With PBE0-D3(BJ), we obtain for the gas-phase reaction YCp3(PH3) → YCp3 + PH3 an Y-P bond distance to the departing ligand in the reactant complex of 2.865 Å, a total Mayer-Wiberg bond order to the leaving ligand of 0.45, a relaxed stretching force constant of the bond being broken of 54 N/m, a sum of Bader atomic charges over the leaving ligand in the reactant of 0.02 e and a non-ZPE-corrected dissociation energy to fragments in their unrelaxed geometries of 70 kJ/mol.